Calculations on the reaction Rh(MeCp)(chd)* + O* → Rh(MeCp)* + cyclo[CH(O)CH2CH2CHCHCH]* on Rh(111) precovered with 7.6 O per nm² (1.57 nm² cell, chd: 1,3-cyclohexadiene) with r²SCAN+rVV10//rev-vdW-DF2 (remark: the same calculation in rev-vdW-DF2 missed its lab check on clean surfaces' barriers; includes a transfer of charge that depends on the cell, and is probably overstated; the layer has a lower arrangement that the search missed; the layer rearranges into a higher form than its reference, and a lower one may exist; the search may have missed a lower arrangement of the layer; the path may rise further; only an estimate, as no saddle converged; the slab's lower magnetic state isn't used) yield a transition-state energy relative to the separately adsorbed reactants of 1.34 eV.
With hybrid DFT (HSE06), we obtain for a pair made of an aluminum monovacancy and aluminum-site hafnium in theta-Al2O3 (charge 0, spin 1, on the Al site with 4 O at a mean 1.77 Å and the Al site with 4 O at a mean 1.77 Å, about Cs symmetry, nucleus: Al with 4 O at 1.75 to 1.79 Å, 3.19 Å from the atom with the most spin, mean of 2 alike) (remark: the ground state is unsure) a ²⁷Al C_Q of 5.55 MHz, a quadrupolar asymmetry parameter η_Q of 0.79, a spin density integrated over the atom's Voronoi cell of -0.001 electrons and an integrated p spin density inside the atomic PAW sphere of -0.001 electrons.
Calculations on substitutional Mn on Al sites at the RuAl(110)/3C-SiC(111) interface (Si-terminated SiC) (1.64 nm² of interface per solute atom, surface cell ratio 13:20, relative rotation 16.1°, residual SiC strain 0.8% / -1.3%) with DFT (r2SCAN) (remark: this method missed its lab check; an idealized interface, with no sites tried inside the SiC) yield a ΔW_sep per solute atom (Rice-Wang), solute on the RuAl fracture surface, negative for embrittlement of -0.03 eV and a shift in the work of separation per unit interface area due to segregation, for cleavage leaving the solute on RuAl of 0.00 J m⁻².
With DD-RSH-CAM, we obtain for Pt on In's site in wurtzite InN [P63mc] (remark: an unsure finite-size correction; a lower state may be missing; this method missed its lab check on levels) a zero-phonon transition energy for electron capture by the q = +3 defect of 0.36 eV, a Franck–Condon relaxation energy on electron trapping by the +3 charge state of 0.41 eV, an average vibrational quantum for electron capture by a centre of charge +3 of 60 meV, a lower limit of the Huang-Rhys parameter for electron capture at q = +3 of 6.7 and a classical NMP barrier (e⁻ capture, initial charge state +3) of 0.00 eV.
Calculations on nickel-site tungsten in Ni2Al3 [P-3m1, trigonal] (rich limits from the elemental reference phases or the onset of spontaneous vacancy formation, neglecting secondary compound phases) with DFT (r2SCAN) (remark: not checked against measurements) yield a W impurity formation energy in the Ni-rich limit, referenced to bulk W of 3.93 eV and a W impurity formation energy in the Al-rich limit, referenced to bulk W of 2.33 eV.
Calculations on BH3(ads) → BH2(ads) + H(ads) on Me-amd-precovered (2.5 nm⁻²) Ir(111) (1.61 nm² cell, Me-amd: N,N'-dimethylacetamidinate) with optB88-vdW//rev-vdW-DF2 (remark: the same calculation in rev-vdW-DF2 missed its lab check on clean surfaces' barriers; no saddle was found on the path; further bonds break past the saddle; the top lies below the separated reactants or products) yield an energy barrier of the proposed pathway from the adsorbed reactant of 0.00 eV and an energy of the highest point on the proposed reaction path with respect to the isolated adsorbed products of -0.06 eV.
Calculations on the reaction [Bi(NH2OH)(H2O)7]³⁺ + NH2OH ⇌ [Bi(NH2OH)2(H2O)6]³⁺ + H2O in aqueous solution (ligand, in any protonation state: hydroxylamine) with ωB97M-V/SMD//B3LYP-D4 with no outer waters (remark: this method missed its lab check; the method's mean absolute error on like measurements is 9.3 log units) yield a log stability constant (log₁₀ K) at 25 °C of 2.8 and a standard Gibbs free energy change for the reaction at 25 °C of -16.2 kJ mol⁻¹.
Calculations on a single H atom adsorbed on clean orthorhombic NiSi(010) (Pnma axes, b shortest) with rev-vdW-DF2 (remark: not checked against measurements; probably depends on the cell's size; the thin slab distorts; the surface is metastable, as it has a lower form) yield an E_ads (vs. isolated atom, negative = bound) of -2.932 eV.